When CH4* ⟶ CH3* + H* on a 10.2 nm⁻² F-precovered, Si-terminated IrSi(011) surface (b < a < c) (simulation cell of 1.57 nm² in the surface plane) is calculated with optB88-vdW//rev-vdW-DF2 (remark: the same calculation in rev-vdW-DF2 missed its lab check on clean surfaces' barriers; the layer has a lower arrangement that the search missed; the surface itself rearranges; the layer rearranges into a lower form than its reference; the search may have missed a lower arrangement of the layer; may include a further rebuilding of the surface; a reactant or product has no intact minimum), the transition-state energy relative to the gas-phase reactant is 1.04 eV and the transition-state energy relative to that on the clean surface, both referenced to the gas phase is 0.01 eV.
When breakdown of Hf(CH3)2 already adsorbed on Hf/N-terminated HfN(100) into Hf(CH3)* and CH3* is calculated with harmonic transition-state theory on optB88-vdW//rev-vdW-DF2 (remark: the same calculation in rev-vdW-DF2 missed its lab check on barriers), the log10(kf/s⁻¹) at 200 °C is -0.7, the log10(kf/s⁻¹) at 300 °C is 1.7, the log10(kf/s⁻¹) at 400 °C is 3.4 and the log10 of the backward rate constant in site⁻¹ s⁻¹ at 300 °C and unit coverages is 8.0.
We ran PBEsol ΔSCF on HSE06+D3(BJ) geometries on an O atom (bonded to 1 H at 0.96 Å and 2 Hf at 2.13 Å; bonded to the added H; 1.6 Å into the amorphous HfO2 from the interface) at an O vacancy with added H (charge +3; 0.9 Å into the amorphous HfO2 from the interface) in a stack of a-HfO2 on monolayer WSe2 (remark: atoms' shifts narrowly missed their lab check; one small model of the interface; includes a wider rearrangement of the stack; an unsure alignment; atoms move off their sites; the passivant doesn't stay bonded at the defect) and found that its oxygen 1s binding energy minus its average over the interior of the amorphous HfO2 lacking the defect is 1.94 eV, its O 1s initial-state shift with respect to the average binding energy in the interior of the amorphous HfO2 without the defect is 1.24 eV and its final-state shift ΔEFS(O 1s) vs. the mean line inside a-HfO2 without the defect is 0.70 eV.
When V_O+NH near the interface of amorphous Al2O3 on amorphous InGaZnO4 (a-InGaZnO4 side of interface 1, d = 0.2 Å) is calculated with HISS (remark: one site in one model; shallow levels aren't counted; the passivant doesn't stay bonded at the defect; the defect moves or rebonds away from this site; includes a wider rearrangement of the stack; a more oxidized form may be more stable), the energetically favored charge state with the Fermi level at the top of the valence band of amorphous InGaZnO4 is 6 e.
We ran ωB97M-V//r2SCAN+rVV10 on the reaction Hf(OCH3)* + 3 F* → HfF3(OCH3)(g) at the added Hf atom (originally bonded to 6 F) on HfF4(100) with an extra HfF4 formula unit (lateral cell area of 1.52 nm²) (remark: not checked against measurements) and found that its energy cost of releasing the etch product from the surface into the gas phase is 2.54 eV.
When an F atom (bonded to C, and to Mo of the surface; F-C 1.45 Å, F-surface Mo 2.34 Å; one of 2 alike) of intact adsorbed hexafluorobutadiene on bare Mo(110) (coverage 0.89 per nm²) is calculated with RPBE ΔSCF on r2SCAN+rVV10 geometries (remark: not checked against measurements; at best metastable, as a reacted form is lower), the EB(F 1s) plus adsorbate-free surface work function, minus EB of F bonded to C in gaseous C4F6 (F–C 1.31 Å) is -4.33 eV.
When an O atom (bonded to 1 In, 1 Ga and 1 Zn; 2.90 Å from the defect) at an O vacancy (charge 0; the missing O was bonded to 1 In and 2 Ga; nearest metals Ga at 1.5 Å, Ga at 1.6 Å, In at 2.3 Å, Zn at 2.9 Å and Zn at 2.9 Å) in In-Ga-Zn oxide (amorphous, 1:2:1 metal atomic ratio) is calculated with HSE06 on r2SCAN geometries (remark: such values missed their lab check; a learned potential made the glass), the ¹⁷O QCC (C_Q) is 3.40 MHz.
We ran r2SCAN+rVV10 on aniline adsorbed on hydroxylated α-Al2O3(0001), with 5.1 terminal OH and 5.1 bridging OH per nm² (molecular adsorption, coverage 0.73 nm⁻²) (remark: at best metastable, as a reacted form is lower in r2SCAN+rVV10; a bond of the surface opens) and found that its minimum N-Al distance between adsorbate N and surface Al is 2.03 Å, its shortest hydrogen bond donated by the adsorbate's N-H group, H···O distance is 2.19 Å, its largest adsorption-induced change in C-N bond length is 0.064 Å and its largest adsorption-induced change in N-H bond length is 0.020 Å.
When a pair made of an As-on-Ga antisite defect and substitutional O on the As site in zincblende gallium monoarsenide (charge -1, atom: O with 2 Ga at 1.89 Å, part of the defect) is calculated with r²SCAN, the QTAIM atomic charge of O in the ground state is -1.16 e.
When a near-interfacial C_i defect in the SiO2-on-4H-SiC(11-20) structure (1.3 Å into the amorphous SiO2 from interface 2, bonded to 1 C + 1 H + 1 O + 1 Si at charge +2, bonded to 1 O + 2 Si at charge -2) is calculated with HSE (remark: one site in one model; a metastable level; the defect moves or rebonds away from this site; this method missed its lab check; includes rebonding), the vertical +1 → 0 trap level referenced to the VBM of 4H-SiC is 1.60 eV, the relaxation energy after the vertical transition from charge +1 to 0 is 1.31 eV and the mass-weighted atomic displacement on charge capture or emission, ΔQ (+1/0) is 2.5 amu^½ Å.
When the band of the twist of NH2 bonded to Hf and Si (mixed with the wag of NH2 bonded to Hf and Si; the higher in wavenumber of 2 such; one mode per cell) at the reacting site before the step N-HfCl(NH2)2* + NH3 → N-Hf(NH2)3* + HCl (earlier: HfCl4 binds at N-H and loses Cl as HCl, then NH3 replaces the grafted group's Cl with NH2, releasing HCl (twice)) on β-Si3N4(0001) functionalized with NH2 at 6.0/nm² and NH at 6.0/nm² (lateral cell size 1.5 nm²) is calculated with rev-vdW-DF2 (remark: such values missed their lab check in r2SCAN+rVV10), the ω_harm is 1040 cm^-1.
When a Ga atom (with a share of the trapped electrons; neighbours O at 1.83, 1.85 and 1.85 Å; nearest metal In at 2.79 Å; 1.63 Å from the defect) at an O vacancy with one H 4.3 Å away (charge -1; as H on metal; the missing O was bonded to 1 In and 2 Ga; the metals nearest to the vacant site are Ga at 1.6 Å, Ga at 1.7 Å, In at 1.8 Å, Ga at 2.7 Å and Ga at 4.2 Å) in amorphous indium gallium oxide with an atomic In:Ga ratio of 1:1 is calculated with LAK ΔSCF on r2SCAN geometries (remark: not checked against measurements; a learned potential made the glass; metals trap two of the electrons, and in HSE06 such forms are almost never as stable as charge +1; without the cell's charged background, about 0.2 eV higher per unit of positive charge), the Ga 2p XPS binding energy shift vs. the mean over Ga atoms in the defect-free film is -0.63 eV.